We ran r2SCAN on Mg2 O16 Pb1 Sn1 Te1 Zn7 (C2221) and found that its shear modulus is 62 GPa and its Young's modulus is 163 GPa.